First-principles data

intermetallic Nb3Mo2Rh (P4/mmm, tetragonal)
functional: r2SCAN meta-GGA
electron occupation of the 4d subshell per niobium atom: 4.1
occupied Nb 4d band centre relative to EF: -2.53 eV
electron occupation of the 4d subshell per molybdenum atom: 5.3
occupied Mo 4d band centre relative to EF: -2.18 eV
electron occupation of the 4d subshell per rhodium atom: 8.2
occupied Rh 4d band centre relative to EF: -3.30 eV

intermetallic BaAu2In (P6_3/mmc, hexagonal)
functional: r2SCAN meta-GGA
ΔHf: -0.64 eV/atom

SrAg6Al2 (P4/mmm)
functional: r2SCAN meta-GGA
lightness (L*): 90
CIE a*: 0.00
CIELAB yellow-blue coordinate b*: 4
CIELAB chroma C*: 4

NHS7 (Pnma, orthorhombic)
functional: r²SCAN+rVV10
E(VB) − E(VB−1): 0.00 eV

barium copper fluoride BaCuF6 (R-3m, rhombohedral)
functional: r2SCAN meta-GGA
on-site magnetic moment m_Cu: 0.65 Bohr magnetons
on-site magnetic moment m_F: 0.05 Bohr magnetons

Eu5SiO4Cl6 (C2/c)
functional: r2SCAN meta-GGA
hull distance: 0.0 meV per atom
E_coh per atom: 5.15 eV/atom
mass density: 5.27 g/cm3

manganese thorium selenide MnThSe3 (Cmcm, orthorhombic)
functional: r2SCAN meta-GGA
Vzz at the Mn nucleus: -4.91 ×10²¹ V/m²
asymmetry parameter of the electric field gradient at Mn: 0.11
Mn quadrupolar coupling constant CQ (absolute value): 39.2 MHz
highest nuclear quadrupole resonance frequency of manganese: 11.7 MHz
Vzz at the Th nucleus: -17.3 ×10²¹ V/m²
asymmetry parameter of the electric field gradient at Th: 0.52

tantalum telluride TaTe2 (Pnma, orthorhombic)
functional: r²SCAN+rVV10
ΔHf: -0.41 eV/atom

Sc2Ni2Si3 (Cmcm)
functional: r2SCAN meta-GGA
average Bader charge of Sc: 1.54 e
average Bader charge of Ni: -0.57 e
average Bader charge of Si: -0.65 e

strontium titanium ruthenium oxide Sr3TiRuO7 (I4mm, tetragonal), Mössbauer hyperfine parameters of 99Ru
functional: r2SCAN meta-GGA
Ru isomer shift δ (vs. Ru metal): -0.27 mm/s
Ru Mössbauer quadrupole coupling constant e²qQ: -0.29 mm/s
Vzz at the Ru nucleus: -3.77 ×10²¹ V/m²
asymmetry parameter of the electric field gradient at Ru: 0.00

rubidium samarium dysprosium selenide Rb3SmDy2Se6 (C2/m, monoclinic)
functional: r²SCAN+rVV10
remark: 4f levels left out
hull distance: 1 meV per atom
mass density: 5.48 g/cm3

intermetallic Ta6Nb2Au (C2/m, monoclinic)
functional: r2SCAN meta-GGA
elastic constant C11: 297 GPa
elastic constant C12: 162 GPa
elastic constant C13: 146 GPa
elastic constant C22: 278 GPa
elastic constant C23: 153 GPa
elastic constant C33: 284 GPa

lanthanum magnesium indium telluride LaMgInTe3 (Cmcm, orthorhombic)
functional: r²SCAN+rVV10
electron occupation of the 5d subshell per lanthanum atom: 1.9
electron occupation of the 4f subshell per lanthanum atom: 0.2
mean energy of the filled lanthanum 4f states measured from the valence band edge: -1.28 eV
electron occupation of the 5s subshell per indium atom: 1.9
mean energy of the filled indium 5s states measured from the valence band edge: -3.27 eV
electron occupation of the 5p subshell per indium atom: 1.1

La8As3PS4 (R-3m, rhombohedral)
functional: r²SCAN+rVV10
ε1 at 633 nm: 5.2
imaginary dielectric function ε2(633 nm): 1.1

NaLuP2S6 (P-1, triclinic)
functional: r2SCAN meta-GGA
elastic constant C24: -4.6 GPa
elastic constant C25: -0.5 GPa
elastic constant C26: -2.1 GPa
elastic constant C34: -6.2 GPa
elastic constant C35: -5.7 GPa
elastic constant C36: 2.9 GPa

V2Pd8Si (Immm)
functional: r2SCAN meta-GGA
average Bader charge of V: 1.27 e
average Bader charge of Pd: -0.47 e
average Bader charge of Si: 1.21 e

intermetallic La8CoNi2Ir (P2/m, monoclinic)
functional: r2SCAN meta-GGA
unscreened Drude plasma frequency ħω_p: 2.37 eV
lowest principal unscreened plasma frequency: 2.02 eV
lowest-energy plasmon: 9.90 eV
−ε′/ε″ (633 nm): 0.08
solar absorptance αs (opaque): 44 %
VLT (10 nm film): 29 %

calcium manganese rhodium antimonide Ca2MnRh4Sb3 (P-4m2, tetragonal)
functional: r2SCAN meta-GGA
electron occupation of the 3d subshell per manganese atom: 5.5
occupied Mn 3d band centre relative to EF: -3.11 eV
electron occupation of the 4d subshell per rhodium atom: 8.6
occupied Rh 4d band centre relative to EF: -2.66 eV
electron occupation of the 5s subshell per antimony atom: 1.6
occupied Sb 5s band centre relative to EF: -10.35 eV

silver scandium indium sulfide Ag2ScInS4 (I-4, tetragonal)
functional: r2SCAN meta-GGA
ΔHf: -0.93 eV/atom

intermetallic Sc3PdCu2Al3 (P-62m, hexagonal)
functional: r2SCAN meta-GGA
mean Bader atomic volume of scandium: 11.5 Å3
mean Bader atomic volume of palladium: 29.8 Å3
mean Bader atomic volume of copper: 23.9 Å3
mean Bader atomic volume of aluminum: 13.5 Å3

C8H16MnN8O6 (P2_1/c, monoclinic)
functional: r²SCAN+rVV10
electron effective mass me* at 6° from a: 2.9 mₑ
electron m* (∥ b): 12 mₑ
conduction-band effective mass at 6° from the normal to the (001) plane: 20 mₑ

Cu2SiSeS2 (Imm2, orthorhombic)
functional: r²SCAN shifted to the HSE06 gap
long-wavelength limit of the optical refractive index n∞: 2.78
ε_inf: 7.74
real part of the complex refractive index at 589 nm: 3.07
birefringence in the long-wavelength limit: 0.062
double refraction for 589 nm light: 0.267
photon energy at which the direct absorption coefficient reaches 1 μm⁻¹: 1.41 eV

silver molybdenum oxide Ag4Mo5O17 (P-1, triclinic)
functional: r2SCAN meta-GGA
mean Bader atomic volume of silver: 18.7 Å3
mean Bader atomic volume of molybdenum: 9.4 Å3
mean Bader atomic volume of oxygen: 14.0 Å3

intermetallic YPd3Ga4 (P4/mmm, tetragonal)
functional: r2SCAN meta-GGA
remark: metallic, and in good metals electrons carry most of the heat
ratio of bulk modulus to shear modulus: 6.81
longitudinal sound velocity: 4.13 km/s
transverse elastic wave velocity vt: 1.45 km/s
Debye velocity: 1.64 km/s
TD: 186 K
κ_min: 0.57 W/m·K

intermetallic Ca4Mg3Cu (P4/mmm, tetragonal)
functional: r2SCAN meta-GGA
ρ × λ (worst axis): 14.2 ×10⁻¹⁶ Ω m²

manganese platinum hafnium oxide MnPtHfO6 (P4_2nm, tetragonal)
functional: r²SCAN+U
bulk modulus: 236 GPa

C13H13BrCuN2O2 (P-1, triclinic)
functional: r²SCAN+rVV10
Vzz at the Cu nucleus: -4.10 ×10²¹ V/m²
asymmetry parameter of the electric field gradient at Cu: 0.83
Cu quadrupolar coupling constant CQ (absolute value): 21.8 MHz
highest nuclear quadrupole resonance frequency of copper: 12.1 MHz
Vzz at the Br nucleus: 26.6 ×10²¹ V/m²
asymmetry parameter of the electric field gradient at Br: 0.26

Ba2Ir3ZnSn4 (P-4m2)
functional: r2SCAN meta-GGA
lightness (L*): 81
CIE a*: -2
CIELAB yellow-blue coordinate b*: 17
CIELAB chroma C*: 18

Sr2ScAlTe5 (Cmc21)
functional: r²SCAN+SOC
band gap Eg including spin-orbit coupling (r2SCAN): 1.04 eV

La8IrIn3 (P63mc)
functional: r2SCAN meta-GGA
density of states at the Fermi level: 0.38 per eV per atom

intermetallic Zr2MnFe (P4/mmm, tetragonal)
functional: r2SCAN meta-GGA
atomic volume: 17.8 Å^3/atom

CrTa2O5N (P21)
functional: r²SCAN+U
elastic constant C44: 116 GPa
elastic constant C55: 113 GPa
elastic constant C66: 219 GPa
elastic constant C15: 5.0 GPa
elastic constant C25: 1.6 GPa
elastic constant C35: 10.8 GPa